{"formula": "In4GaSb3As2", "sg": "Imm2", "xc": "DFT-PBE", "ΔEf [eV per atom]": -0.2}
{"formula": "InGa4AlN6", "sg": "Cm", "case": "+1% biaxial strain in the (010) plane", "xc": "DFT-PBEsol", "calculated lowest direct bandgap [eV]": 1.385}
{"formula": "Mg3Cd5", "sg": "P3m1", "case": "+3% uniaxial strain along [1-100]", "xc": "DFT-PBEsol", "remark": "doubtful", "strain energy per atom [meV atom⁻¹]": 2.054}
{"formula": "Pb2ZrSnO6", "sg": "Pmm2", "xc": "DFT-PBEsol", "average electron effective mass [m_0]": 0.34}
{"formula": "SnGeO4", "sg": "Pmn21", "xc": "DFT-PBE", "remark": "doubtful", "average high-frequency dielectric constant": 4.860, "orientationally averaged refractive index in the long-wavelength limit": 2.204}
{"formula": "A-lanthana", "experiment": "La2O3 (C-form, Ia-3): optical gap = 5.6 eV (film, onset of strong absorption, UV absorption edge)", "xc": "GW (G0W0 from PBE)", "calculated lowest direct bandgap [eV]": 5.281}
{"formula": "SrPbO2", "sg": "P4/mmm", "xc": "DFT-PBEsol", "Hill shear modulus [GPa]": 49.07, "Young's modulus E in the Hill approximation [GPa]": 126.1, "C11 [GPa]": 160.5, "C12 [GPa]": 75.57, "C13 [GPa]": 55.01, "C33 [GPa]": 189.1}
{"formula": "Hf5Co4Ni", "sg": "P4/mmm", "case": "+3% biaxial strain in the (001) plane, other dimensions held", "xc": "DFT-PBEsol", "magnetization M [μB per atom]": 0.2}